CuGa₅O₈ in F-43m, interstitial Ne (Neᵢ) / DFT-r2SCAN (remark: with the framework broken) / E_bind (single Ne interstitial) -2.71 eV
Ag2CuSbTe4 in I-42m, interstitial Ne / r2SCAN+rVV10 / E_bind (single Ne interstitial) -0.71 eV / partial atomic volume of a single added Ne atom 9.9 Å^3 / change in the cell's net magnetic moment due to a single neon interstitial 0.00 μB